crystal  symmetry  system  method  E_vac − E_VBM [eV]
Cs2WO3S (0001) surface  P-3  -  r²SCAN  4.08
Li2MgSiTe4 (100) surface  I-4  -  r²SCAN  5.67
NaLaCd2Te2S2 (0001) surface  R-3m  -  r²SCAN+rVV10  3.40
double perovskite strontium aluminum tantalate (311) surface  -  -  r²SCAN  5.15
PbMgS2 (10-14) surface  R-3m  -  r²SCAN  4.51
Na2BaMo2O8  C2/c  (100) surface  r²SCAN  6.65
HgGa2SiP4 (110) surface  Pmn21  -  r²SCAN  5.45
GeSi (001) surface  P21  -  r²SCAN  5.03